[ωB97M-V//ωB97X-D3(BJ)] gas-phase dissociation MnCp(CO)(CNMe)⁺ → MnCp(CO) + CNMe⁺, CNMe: methyl isocyanide (remark: not checked against measurements; a ground state's spin is unsure): dissociation energy (T = 0 K) = 6.91 eV
[binary-encounter-Bethe (BEB) theory on G0W0 levels//ωB97X-D3(BJ)] gaseous [LiBr]2, name: lithium bromide dimer (remark: not checked against measurements): energy of the electron-impact ionisation cross-section maximum = 54 eV
[r2SCAN with half a core hole] amorphous In-Ga-Zn-O (In:Ga:Zn = 4:1:1), O atom (of a hydroxyl; neighbours In at 2.11 Å (which has 6 O), In at 2.29 Å (6 O), In at 2.38 Å (6 O); H at 0.980 Å; 0.98 Å from the defect) at interstitial H (charge +1; as a hydroxyl; nearest metals In at 2.4 Å, In at 2.6 Å, In at 2.7 Å, Ga at 2.8 Å and Ga at 2.8 Å) (remark: such values missed their lab check; a learned potential made the glass; includes a lasting rearrangement of the glass): change in oxygen K-edge X-ray absorption onset energy from that of the same atom without the defect = 2.03 eV, O K-edge absorption centroid shift relative to the same atom without the defect = 1.59 eV
[LC-ωPBE-D3(BJ)/SMD//B3LYP-D4] aqueous cleavage of the Si-N bond of Si(SiH3)3-NHSiH3 (a cluster model of silicon-rich nitride) by HF with H3O⁺, associative mechanism, 3 additional explicit waters, preformed etchant complex at 1 mol/L (remark: this method missed its lab check; ωB97M-V's Si-N barriers are far below those from measured etch rates): largest free energy barrier at 25 °C measured from the reactants or any preceding minimum = 13.4 kJ/mol, log10 of the per-bond transition state theory rate in s⁻¹ at 25 °C with 1 M preformed etchant complex = 10.4